formula, case, functional, remark, result
wurtzite ZnO with Ca on 25% of the cation sites, "(0001) film at +1% biaxial strain, one quasi-random Zn36Ca12O48 cell, lowest unconstrained path found for polarization reversal in 48 formula units", HSE06 on r²SCAN+rVV10 geometries, -, theoretical band gap (at the transition state) 3.1 eV
pre-reaction complex of the gas-phase protolysis Mo(CH3O)2Cl2 + CH3OH → Mo(CH3O)3Cl + HCl, multiplicity = 3, PW6B95-D3(BJ)//ωB97X-D3(BJ), not checked against measurements, enthalpy at 298 K relative to the separated reactants -84.3 kJ/mol
reaction NiCp(NO)* → Ni(NO)* + (Cp)* on Ni-terminated δ-Ni2Si(100) (axes b < a < c) precovered with 7.6 H per nm², slab cell with a surface area of 1.05 nm², rev-vdW-DF2, "this method missed its lab check on clean surfaces' barriers; the barrier may be too high, as the path starts above the reactants' lowest state; the layer rearranges into a higher form than its reference, and a lower one may exist; the clean surface was searched harder than the layer", "energy of the transition state less that on the clean surface, both relative to the gas 1.03 eV"
"fully OH-capped 4H-SiC(0001) surface, one OH per topmost Si", "ordered monolayer of the silanetriol C11H27NO3Si (O-H* + R-Si(OH)3 → O-Si(OH)2R* + H2O, R = 11-aminoundecyl), 3.49 × 10¹⁴ molecules/cm², 2 per cell", r²SCAN+rVV10 on rev-vdW-DF2 geometries, not checked against measurements; on the hexagonally stacked one of this polytype's two terraces; the silanes aren't cross-linked, "reaction energy per molecule (from the uncoated surface and the gas, negative if favourable) -1.36 eV"
substitutional Zn on an Hf site near the amorphous HfO2/amorphous InGaZnO4 interface, "2.6 Å deep in the a-HfO2 layer measured from interface 2, bonded to 6 O", r2SCAN meta-GGA, one site in one model; a metastable level in HSE06; the glass itself may hold the carrier; includes a wider rearrangement of the stack; involves a charge at which the stack's own anions bond to each other; not converged with the cell's size; the same calculation in HSE06 missed its lab check, transition level above valence band of amorphous InGaZnO4 (+1/0) 0.87 eV
the reaction Ni(CH2CHCH2)Cp(g) + 77/10 O2(g) → Ni(s) + 37/5 CO2(g) + 3/5 CO(g) + 5 H2(g), -, RPBE//rev-vdW-DF2, "this method missed its lab check, putting depositions too far uphill", electronic reaction energy -30.42 eV; reaction free energy with each gas at 1 bar (200 °C) -33.26 eV; reaction free energy with each gas at 1 bar (300 °C) -33.72 eV; reaction free energy with each gas at 1 bar (400 °C) -34.20 eV
the aqueous cleavage of the Ge-O bond of Ge(OH)3-OGe(OH)3 (a cluster model of GeO2) by HF2⁻, "1 further explicit water, etchant at 1 mol/L, associative path", ωB97M-V/C-PCM//B3LYP-D4, "this method missed its lab check; with so few waters the separated reactants lie too high, so the etchant seems too reactive", "Gibbs energy of the reactant complex relative to the separated reactants (25 °C) -6.5 kJ/mol; Gibbs energy of the first transition state relative to the separated reactants (Ge-F forms, 25 °C) 4.7 kJ/mol; Gibbs energy of the first intermediate relative to the separated reactants (adduct, 25 °C) -10.4 kJ/mol; Gibbs energy of the second intermediate relative to the separated reactants (adduct, 25 °C) 3.4 kJ/mol; Gibbs energy of the third transition state relative to the separated reactants (Ge-O breaks, 25 °C) 10.8 kJ/mol; Gibbs energy of the product complex relative to the separated reactants (25 °C) -28.8 kJ/mol"
amorphous Ga2O3, "O atom (bonded to 3 Ga; 3.60 Å from the defect) at an O vacancy holding one H (charge -1; as H on metal; the missing O was bonded to 3 Ga; nearest metals Ga at 2.0 Å, Ga at 2.0 Å, Ga at 2.6 Å, Ga at 2.7 Å and Ga at 3.0 Å)", r2SCAN meta-GGA, "not checked against measurements; a learned potential made the glass; metals trap two of the electrons; without the cell's charged background, about 0.2 eV higher per unit of positive charge; with the core hole its sign may differ", initial-state O 1s binding-energy shift (relative to its element's mean in the defect-free film) -0.10 eV; initial-state O 1s binding-energy shift (relative to the same atom without the defect) -0.07 eV
H-terminated Ge(111) (one H per surface Ge atom), "etch step (*Ge)GeHCl2 + HCl(g) → *GeH + GeHCl3(g) (HCl breaking the last Ge-Ge back bond), A_cell = 1.25 nm²", HSE06-D3(BJ)//r²SCAN+rVV10, r2SCAN+rVV10 missed its lab check on barriers; a lower path may exist, activation barrier (from the adsorbed state) 2.02 eV; transition-state energy (relative to the separated reactants) 1.75 eV; reverse barrier (from the adsorbed products) 1.81 eV
α-cristobalite SiO2(101) with 4.9 single silanols per nm², "reaction O-Ni(iPr-amd)* + N2H4 → O-Ni(NHNH2)* + HiPr-amd (co-reactant's ligand exchange; following O-H* + Ni(iPr-amd)2 → O-Ni(iPr-amd)* + HiPr-amd; the grafted Ni is bonded to one O and one OH of the surface; iPr-amd = N,N'-diisopropylacetamidinato), 1.63 nm² cell", RPBE//r²SCAN+rVV10, r2SCAN+rVV10 missed its lab check on barriers; a higher saddle may lie on the way; a spin crossing wasn't calculated; the reference surface isn't in its lowest form; the reference surface relaxed to a lower form; the surface rearranged as it relaxed, activation barrier (from the adsorbed state) 0.56 eV; transition-state energy (relative to the separated reactants) -0.23 eV; reverse barrier (from the adsorbed products) 0.23 eV
"hydroxylated anatase TiO2(001), with 4.7 terminal OH per nm²", "C atom (bonded to H, N and C; one of 2 alike) of intact adsorbed pyridine, coverage 0.78 per nm²", HSE06 ΔSCF on r²SCAN+rVV10 geometries, not checked against measurements; the real surface's full reconstruction is left out, "core-level C 1s binding-energy shift (relative to C bonded to H, N and C in gaseous pyridine) -0.06 eV"
cod adsorbed on Al/Cu-terminated θ-CuAl2(101), "cod: 1,5-cyclooctadiene", rev-vdW-DF2, -, longest C-C bond length within the adsorbate 1.54 Å
reaction IrCp(CO)2* → IrCp(CO)* + CO* on Ir(211) precovered with 7.7 O per nm², slab cell with a surface area of 1.82 nm², harmonic transition-state theory on r²SCAN+rVV10//rev-vdW-DF2, "the same calculation in rev-vdW-DF2 missed its lab check on clean surfaces' barriers; an adsorbed state may be short-lived; may be too fast, as any rise to the separated fragments isn't counted", log10 of the forward rate constant in s⁻¹ (200 °C) 11.9; log10 of the forward rate constant in s⁻¹ (300 °C) 11.9; log10 of the forward rate constant in s⁻¹ (400 °C) 11.9
SiH2 adsorbed on Ru/Si-terminated CsCl-type RuSi(110) precovered with 8.2 Si per nm², 0.97 nm² cell, optB88-vdW//rev-vdW-DF2, the same calculation in rev-vdW-DF2 missed its lab check on clean surfaces, formation energy (against SiH4(g) and H2(g)) -0.95 eV; change in adsorption energy from the clean surface (positive if weaker) -0.24 eV
"amorphous multicomponent oxide with In, Ga and Zn cations in a mole ratio of 4:1:1", "O atom (bonded to 4 In; 3.19 Å from the defect) at an O vacancy holding one H (charge +1; as H on metal; the missing O was bonded to 2 In, 1 Ga and 1 Zn; nearest metals Ga at 1.9 Å, In at 2.3 Å, Zn at 2.5 Å, In at 2.7 Å and In at 3.9 Å)", r2SCAN meta-GGA, such values missed their lab check; a learned potential made the glass, quadrupole coupling C_Q of ¹⁷O 1.99 MHz; field-gradient asymmetry η 0.45
"(100) surface of TiN, initially bare, with 8.4 fluorine atoms added per square nanometer", "recoil ejection of TiF from the surface, single 10.97 eV recoil event, entire TiF fragment knocked perpendicularly away from the surface, initially held by 5 Ti–N bonds with its Ti atom 1.77 Å lower than the highest atom, lateral cell area 0.71 nm², 0 K", r²SCAN molecular dynamics, -, kinetic energy of the TiF along the normal (at 9.38 fs) 10.23 eV; kinetic energy of the TiF along the normal (at 19.57 fs) 8.49 eV; kinetic energy of the TiF along the normal (at 30.59 fs) 6.50 eV; kinetic energy of the TiF along the normal (at 43.28 fs) 5.10 eV; kinetic energy of the TiF along the normal (at 55.18 fs) 4.49 eV; kinetic energy of the TiF along the normal (at 70.03 fs) 4.04 eV